{"formula": "Ge1 O8 Si3", "sg": "Cmmm", "xc": "DFT-PBE", "calculated widest gap near the Fermi level [eV]": 3.717, "calculated gap between filled and empty levels [eV]": 3.717}
{"formula": "Cd3ZnSeTe3", "sg": "R3m", "case": "neutral Cd-on-Zn antisite, 32-atom cell", "xc": "DFT-PBEsol", "calculated widest gap near the Fermi level [eV]": 0.365, "calculated gap between filled and empty levels [eV]": 0.365}